Relaxed structures from a DFT study of these cases:
- bis(ethylbenzene)molybdenum adsorbed on bare cubic TaN(100), distorted
- the reaction Mo(PhEt)2 → C16H19Mo* + H* (by C-H scission, on the surface's metal atoms; Mo(PhEt)2 = bis(ethylbenzene)molybdenum) on bare cubic TaN(100), distorted
- the reaction Mo(PhEt)2 → C16H19Mo* + H* (by C-H scission, with the H going to the surface's N; Mo(PhEt)2 = bis(ethylbenzene)molybdenum) on bare cubic TaN(100), distorted

They can include metastable forms and reference structures, such as a clean host or a free molecule. Learned potentials proposed many of the starting structures, and made any amorphous part.

A slab (C16H20MoN48Ta48), relaxed in r2SCAN+rVV10 with the first 32 atoms held:
133
Lattice="12.4087 0 0 0 12.4087 0 0 0 27.5" pbc="T T F"
N 0 0 6
N 3.102 0 6
N 6.204 0 6
N 9.306 0 6
Ta 1.551 1.551 6
Ta 4.653 1.551 6
Ta 7.755 1.551 6
Ta 10.858 1.551 6
N 0 3.102 6
N 3.102 3.102 6
N 6.204 3.102 6
N 9.306 3.102 6
Ta 1.551 4.653 6
Ta 4.653 4.653 6
Ta 7.755 4.653 6
Ta 10.858 4.653 6
N 0 6.204 6
N 3.102 6.204 6
N 6.204 6.204 6
N 9.306 6.204 6
Ta 1.551 7.755 6
Ta 4.653 7.755 6
Ta 7.755 7.755 6
Ta 10.858 7.755 6
N 0 9.306 6
N 3.102 9.306 6
N 6.204 9.306 6
N 9.306 9.306 6
Ta 1.551 10.858 6
Ta 4.653 10.858 6
Ta 7.755 10.858 6
Ta 10.858 10.858 6
Ta 2.918 0.002 8.148
N 4.593 1.395 8.089
N 10.807 1.403 8.099
N 7.8 1.737 8.114
N 1.596 1.764 8.132
Ta 3.295 3.149 8.135
Ta 9.48 3.141 8.146
N 10.841 4.843 8.085
Ta 6.446 6.204 8.07
Ta 9.117 6.206 8.124
N 4.701 7.586 8.111
N 10.83 7.591 8.096
N 1.588 7.905 8.144
Ta 3.285 9.272 8.101
N 1.581 10.666 8.148
N 7.775 10.677 8.131
N 4.606 11.005 8.104
N 10.826 11.032 8.096
Ta 9.129 12.407 8.149
Ta 0.078 0.013 8.197
Ta 6.291 0.006 8.201
Ta 6.076 3.103 8.158
Ta 12.285 3.12 8.192
N 1.577 4.503 8.153
N 7.78 4.494 8.201
N 4.736 4.831 8.164
Ta 0.096 6.2 8.22
Ta 3.041 6.203 8.182
N 7.793 7.951 8.172
Ta 6.056 9.291 8.229
Ta 9.491 9.314 8.163
Ta 12.265 9.305 8.194
Ta 4.77 1.444 10.198
Ta 1.439 1.482 10.228
Ta 7.643 1.47 10.229
Ta 10.986 1.466 10.217
Ta 10.94 4.713 10.213
N 6.324 6.072 10.22
Ta 1.375 7.601 10.246
Ta 10.987 7.689 10.207
Ta 1.379 11.023 10.244
Ta 4.828 11.042 10.225
Ta 7.66 11.009 10.242
Ta 10.961 10.961 10.219
N 9.347 3.075 10.283
Ta 1.396 4.743 10.258
Ta 4.655 4.677 10.315
N 9.306 6.23 10.278
Ta 7.672 7.765 10.349
N 9.314 9.304 10.349
N 3.075 0.008 10.44
N 3.129 3.106 10.352
N 6.218 3.123 10.352
N 3.037 6.209 10.426
N 3.061 9.386 10.397
N 9.306 0.027 10.456
Ta 4.798 7.663 10.462
N 0.036 9.325 10.535
N 6.239 9.406 10.493
N 0.021 3.101 10.575
Ta 7.864 4.573 10.838
N 12.387 0.032 10.946
N 12.355 6.187 10.947
N 6.231 0.043 10.993
H 3.137 9.279 11.415
Mo 6.159 6.246 12.292
C 4.527 7.892 12.605
C 8.948 4.616 12.746
C 7.926 3.572 12.803
H 5.664 9.717 12.823
H 8.23 2.537 12.946
H 9.995 4.369 12.921
H 3.347 6.082 12.893
H 9.161 6.766 12.999
C 8.458 5.945 13.125
H 5.825 3.272 13.303
C 6.63 4.001 13.331
C 3.844 6.912 13.385
C 5.057 8.99 13.353
H 5.664 11.791 13.84
C 7.461 6.134 14.139
C 6.503 5.088 14.231
H 7.1 10.842 14.203
H 7.892 8.17 14.588
C 4.832 9.183 14.707
C 6.234 11.335 14.653
C 3.616 7.096 14.76
H 5.672 5.148 14.924
C 7.577 7.264 15.118
H 3.049 6.35 15.308
H 6.605 12.139 15.29
C 4.078 8.221 15.407
C 5.395 10.359 15.463
H 6.599 7.476 15.553
H 9.572 6.749 15.814
H 4.562 10.894 15.935
C 8.58 6.941 16.229
H 5.993 9.97 16.297
H 3.885 8.362 16.466
H 8.272 6.05 16.779
H 8.662 7.769 16.936

A slab (C16H20MoN48Ta48), relaxed in r2SCAN+rVV10 with the first 32 atoms held:
133
Lattice="12.4087 0 0 0 12.4087 0 0 0 27.5" pbc="T T F"
N 0 0 6
N 3.102 0 6
N 6.204 0 6
N 9.306 0 6
Ta 1.551 1.551 6
Ta 4.653 1.551 6
Ta 7.755 1.551 6
Ta 10.858 1.551 6
N 0 3.102 6
N 3.102 3.102 6
N 6.204 3.102 6
N 9.306 3.102 6
Ta 1.551 4.653 6
Ta 4.653 4.653 6
Ta 7.755 4.653 6
Ta 10.858 4.653 6
N 0 6.204 6
N 3.102 6.204 6
N 6.204 6.204 6
N 9.306 6.204 6
Ta 1.551 7.755 6
Ta 4.653 7.755 6
Ta 7.755 7.755 6
Ta 10.858 7.755 6
N 0 9.306 6
N 3.102 9.306 6
N 6.204 9.306 6
N 9.306 9.306 6
Ta 1.551 10.858 6
Ta 4.653 10.858 6
Ta 7.755 10.858 6
Ta 10.858 10.858 6
N 4.584 1.374 8.091
N 10.779 1.417 8.122
N 7.761 1.719 8.117
N 1.604 1.757 8.114
Ta 9.393 3.198 8.121
N 1.549 4.463 8.106
N 10.915 4.831 8.113
N 4.685 4.854 8.079
Ta 6.392 6.208 8.102
Ta 9.165 6.16 8.112
N 4.633 7.549 8.134
N 10.858 7.587 8.125
N 1.618 7.925 8.09
N 7.81 7.895 8.149
Ta 3.329 9.284 8.129
Ta 9.456 9.311 8.133
N 1.589 10.688 8.103
N 4.615 11.012 8.121
N 10.847 11.041 8.136
Ta 9.136 12.384 8.102
Ta 0.118 0.026 8.17
Ta 2.884 0.012 8.154
Ta 3.279 3.134 8.205
Ta 6.04 3.113 8.188
Ta 12.299 3.099 8.237
N 7.71 4.524 8.243
Ta 0.169 6.209 8.204
Ta 2.924 6.176 8.177
Ta 12.319 9.313 8.214
N 7.751 10.664 8.163
Ta 6.28 12.387 8.222
Ta 6.083 9.252 8.28
Ta 4.761 1.445 10.213
Ta 7.617 1.454 10.22
Ta 1.463 1.622 10.222
Ta 10.989 1.621 10.224
Ta 1.428 4.579 10.229
Ta 4.611 4.55 10.195
Ta 10.915 4.557 10.226
N 9.339 6.227 10.208
Ta 1.41 7.832 10.21
Ta 10.998 7.86 10.221
Ta 10.967 10.746 10.239
Ta 1.414 10.782 10.218
Ta 4.77 10.964 10.243
N 9.302 3.036 10.305
N 6.221 6.054 10.3
N 3.076 6.216 10.337
Ta 4.782 7.759 10.349
N 3.096 9.352 10.306
Ta 7.631 11.018 10.269
N 9.304 0.007 10.351
N 6.23 3.123 10.433
Ta 7.66 7.778 10.39
N 9.311 9.299 10.396
N 3.047 12.394 10.378
N 3.1 3.044 10.499
N 12.378 6.191 10.553
N 6.251 9.439 10.591
N 12.373 12.407 10.552
Ta 7.874 4.622 10.837
N 0.006 3.094 10.864
N 0.015 9.315 10.927
N 6.184 0.02 10.967
H 3.899 8.284 12.045
Mo 6.395 6.494 12.395
C 9.169 4.687 12.649
H 10.212 4.362 12.725
C 4.556 7.663 12.734
C 8.096 3.722 12.818
H 3.167 5.983 12.843
H 9.595 6.805 12.805
H 8.308 2.671 12.986
C 8.848 6.053 13.038
H 5.941 9.3 13.11
C 6.858 4.322 13.322
H 5.992 3.668 13.359
C 3.81 6.631 13.427
C 5.456 8.442 13.568
H 8.359 9.095 13.73
C 7.959 6.339 14.106
H 9.952 8.434 14.1
C 6.9 5.413 14.268
C 8.969 8.654 14.524
H 4.82 11.166 14.573
C 3.788 6.573 14.803
C 5.264 8.476 14.977
H 6.167 5.516 15.059
C 8.302 7.412 15.102
H 3.197 5.803 15.287
H 9.121 9.404 15.302
H 6.814 9.896 15.378
C 4.465 7.529 15.586
C 4.913 10.866 15.619
H 7.404 7.678 15.659
H 8.983 6.956 15.833
C 5.821 9.637 15.75
H 3.912 10.651 15.998
H 5.32 11.711 16.178
H 4.333 7.542 16.662
H 5.925 9.368 16.805
